{"formula": "a-SiO2 (4.1 OH/nm²)", "case": "reaction O-H* + SiCl4 → O-SiCl3* + HCl, A = 1.45 nm², P = 10 Pa", "xc": "transition-state theory on ωB97M-V//r2SCAN+rVV10", "remark": "r2SCAN+rVV10 missed its lab check on sticking probabilities; one patch of a glass that a learned potential made; the adsorbed and transition states count from slightly different forms of the surface; the slab has a lower form", "Arrhenius activation energy of the reaction from the adsorbed state (250 °C) [eV]": 1.12, "log10 of the rate constant of the reaction from the adsorbed state in s⁻¹ (250 °C)": 0.4}
{"formula": "a-Si3N4 slab terminated by NH2 (4.3 nm⁻²) and NH (4.3 nm⁻²)", "case": "reaction N-H* + Ru(EtCp)(NC4H4) → N-Ru(EtCp)* + pyrrole (Ru(EtCp)(NC4H4) = (ethylcyclopentadienyl)(pyrrolyl)ruthenium) at a full inhibitor layer of acetylacetone (enol) (bound by Hacac + NH2* → C5H7O2* + NH3; 3.4 per nm²), A = 1.16 nm², P = 10 Pa", "xc": "transition-state theory on ωB97M-V//r2SCAN+rVV10", "remark": "not checked against measurements; from a constrained structure, not a true saddle; its edge-sharing tetrahedra may be unusually reactive; one patch of a glass that a learned potential made; the slab has a lower form; with estimated vibrations", "Arrhenius activation energy of the reaction from the adsorbed state (250 °C) [eV]": 6.02, "log10 of the rate constant of the reaction from the adsorbed state in s⁻¹ (250 °C)": -45.7, "log10 of the reaction probability per collision (250 °C)": -56.7}